Simulation summary

PBE predicts that the (100) facet of Mg2Zn3O5 (space group C2/m) (3.4 Å film) has an ionisation energy of 4.9 eV.